Simulation summary

formula & space group & functional & optical permittivity ε$_{opt}$ & frequency of the softest optical mode at the Brillouin-zone center [cm-1] & frequency of the highest optical mode at the Γ point (LO–TO splitting included) [cm-1] \\
\hline
Cs2Tl8LuAl9Ge10O40 & P-4 & HSE06 hybrid DFT & 2.68 & -19 & 979 \\
InPaO$_3$ & Pm$\bar{3}$m, no. 221 & r2SCANh & 5.88 & -55 & 631 \\